Na₂WMoO₆ (space group Fm3̄m, cubic) | r2SCAN meta-GGA | density: 6.03 g/cm³ | energy above competing phases: 21 meV/atom | cohesive energy: 5.53 eV/atom | states at Fermi level: 0.22 per eV per atom
boron monoxide (space group Pnnm, orthorhombic), start: r²SCAN | G0W0@r²SCAN | least direct gap by G0W0 from r2SCAN: 7.22 eV | excess of the least direct gap over the band gap by G0W0 from r2SCAN: 1.41 eV
TiRuO₄ (space group Cmmm, orthorhombic) | SCAN | largest atomic moment: 1.03 μB | magnetisation: 0.00 T | lead of parallel spins over the best other order: -96 meV per magnetic atom
CaCo₂O₄ (space group P2₁/m, monoclinic) | r²SCANh | band gap by r2SCANh: 3.26 eV
SrCu4Zn2 (space group P21/c), (110) surface | r2SCAN meta-GGA | work function: 2.99 eV
Mn₂Co (space group I4/mmm, tetragonal) | r2SCAN meta-GGA | magnetic moment: 0.00 μB/atom
Ba2BiF2 (space group I4/mmm) | r²SCAN+rVV10 | resistivity times mean free path: 31.2 10⁻¹⁶ Ω m² | resistivity times mean free path, along the best axis: 20.8 10⁻¹⁶ Ω m² | spin polarisation of the current, negative for the minority spin: 0.00 %
TcIrSi₃ (space group Pbcn, orthorhombic) | r2SCAN meta-GGA | shear modulus: 130 GPa | Young's modulus: 327 GPa
BaLuAgTe3 (space group Cmcm), temperature: 300 | HSE06 hybrid DFT | lattice thermal conductivity in its best direction at 300 K by the Boltzmann equation in HSE06: 1.56 W/(m K) | mean lattice thermal conductivity with one isotope of each element at 300 K by the Boltzmann equation in HSE06: 1.09 W/(m K) | share of the heat-carrying phonons' scattering that is by four-phonon collisions at 300 K by the Boltzmann equation in HSE06: 12.2 % | free path beyond which half of the heat is carried at 300 K by the Boltzmann equation in HSE06: 16.8 nm | lattice thermal conductivity along a at 300 K by the Boltzmann equation in HSE06: 1.56 W/(m K) | lattice thermal conductivity along b at 300 K by the Boltzmann equation in HSE06: 0.76 W/(m K)
Nb₂O₃F₃ (space group R3̄m, rhombohedral) | a learned potential, harmonic, on a structure that the potential relaxed and DFT didn't | lowest optical phonon at Γ (negative if imaginary) by a learned potential: 45 cm⁻¹ | highest phonon at Γ without the LO shift by a learned potential: 864 cm⁻¹ | lowest phonon among the waves that double the cell (negative if imaginary) by a learned potential: 46 cm⁻¹ | most imaginary phonon (negative, or 0 if there is none) by a learned potential: 0 cm⁻¹ | top of the phonon spectrum by a learned potential: 875 cm⁻¹ | mean phonon frequency by a learned potential: 321 cm⁻¹
FeBe₄Al (space group F4̄3m, cubic) | DFT-LDA | shear modulus: 148 GPa | Young's modulus: 343 GPa
Y₃ON (space group C2/m, monoclinic), spin-orbit: if heavy | r2SCAN meta-GGA | logarithmic mean energy of the phonons that couple: 24.7 meV | London penetration depth without defects in r2SCAN, with any correction for spin-orbit coupling: 74 nm | coherence length without defects in r2SCAN, with any correction for spin-orbit coupling: 1201 nm | product of λ and the phonons' mean square energy in r2SCAN, with any correction for spin-orbit coupling: 356 meV²